{"compound": "Ba2Pt4BiSb3", "space_group": "P-4m2, no. 115", "method": "r2SCAN+rVV10", "CIELAB lightness": 75, "CIE a*": 1, "b* (CIELAB color)": 14, "chroma C*": 14}
{"compound": "KBaUBr6", "space_group": "P-31c, no. 163", "method": "r2SCAN+U", "magnitude of e²qQ/h at the Ba site [MHz]": 25.9, "highest zero-field quadrupole resonance frequency of the Ba nuclei [MHz]": 13.0, "principal component of the electric field gradient at the bromine site [×10²¹ V/m²]": -7.24, "η_Q(Br)": 0.78, "magnitude of e²qQ/h at the Br site [MHz]": 54.0, "highest zero-field quadrupole resonance frequency of the Br nuclei [MHz]": 29.6}
{"compound": "Cs2Co2PdSe4", "space_group": "Fmmm, no. 69", "method": "r2SCAN+rVV10", "maximum spin moment within an atomic sphere [μ_B]": 1.23, "average spin splitting in the highest 1 eV of occupied states [eV]": 0.092, "splitting between spin-up and spin-down bands averaged over the bottom 1 eV of empty states [eV]": 0.071, "ΔE (lowest non-altermagnetic order minus lowest altermagnetic order) [meV per magnetic atom]": -0.1}
{"compound": "anticotunnite Li2O", "method": "GW (G₀W₀@r2SCAN)", "computed E_g [eV]": 9.06, "measured": "Li2O (Fm-3m): band gap = 8.0 eV (single crystal)"}
{"compound": "VNi14Ga", "space_group": "P4/mmm, no. 123", "method": "r²SCAN", "first-neighbor distance r(Ni–Ni) [angstrom]": 2.45, "first-neighbor distance r(Ni–Ga) [angstrom]": 2.48, "first-neighbor distance r(V–Ni) [angstrom]": 2.48}
{"compound": "CaMgGa2Al2", "space_group": "P-3m1, no. 164", "method": "r²SCAN", "Bader partial charge averaged over Ca sites [e]": 1.33, "Bader partial charge averaged over Mg sites [e]": 1.52, "Bader partial charge averaged over Ga sites [e]": -1.86, "Bader partial charge averaged over Al sites [e]": 0.43}
{"compound": "BaYAuTe3", "space_group": "P21/m, no. 11", "method": "r2SCAN+rVV10", "hole effective mass along b [mₑ]": 0.22, "hole eff. mass (17° from bc-plane normal) [mₑ]": 1.1, "hole effective mass m_h* at 17° from [001] [mₑ]": 3.4}
{"compound": "Ta4Rh5Sb5", "space_group": "I-4, no. 82", "method": "r2SCAN shifted to the HSE06 gap", "RI at 589 nm (polarization ⊥ c)": 5.06, "refractive index n in the crystallographic c direction at λ = 589 nm": 5.00}
{"compound": "Cu4Au2Ga", "space_group": "Cmmm", "method": "r²SCAN", "avg. Im ε_inter for λ from 800 to 2500 nm": 45}
{"compound": "C16H14NPS2", "space_group": "Pc, no. 7", "method": "r2SCAN+rVV10", "mean Bader atomic volume of carbon [Å^3]": 11.3, "mean Bader atomic volume of hydrogen [Å^3]": 6.7, "mean Bader atomic volume of phosphorus [Å^3]": 18.9, "mean Bader atomic volume of nitrogen [Å^3]": 11.6, "mean Bader atomic volume of sulfur [Å^3]": 28.8}
{"compound": "ScCoAl", "space_group": "P-62m, no. 189", "method": "r²SCAN", "avg. Im ε_inter for λ from 800 to 2500 nm": 50}
{"compound": "ZnSnF4", "space_group": "P1, no. 1", "method": "r2SCAN shifted to the HSE06 gap", "refractive index (589 nm, nearly ⊥ ab plane)": 1.72, "principal refractive index at 589 nm (8° from a)": 1.76, "real part of the refractive index at 589 nm with the electric field 8° off the b axis": 1.84}
{"compound": "Cs3TeF8", "space_group": "I-42m", "method": "r²SCAN", "Bader partial charge averaged over Cs sites [e]": 0.93, "Bader partial charge averaged over Te sites [e]": 3.15, "Bader partial charge averaged over F sites [e]": -0.74}
{"compound": "NpNbO4", "space_group": "C2/c, no. 15", "method": "r2SCAN+U", "first-neighbor distance r(Nb–O) [angstrom]": 1.86, "first-neighbor distance r(Np–O) [angstrom]": 2.42}
{"compound": "RbLaF4", "space_group": "P4/mmm, no. 123", "method": "r²SCAN", "occupation n_2p per F atom": 5.6, "band center ε_2p − E_VBM of occupied F states [eV]": -1.01}
{"compound": "FeCo4Ni4", "space_group": "I4/mmm, no. 139", "method": "r²SCAN", "first-neighbor distance r(Co–Ni) [angstrom]": 2.44, "first-neighbor distance r(Fe–Ni) [angstrom]": 2.47}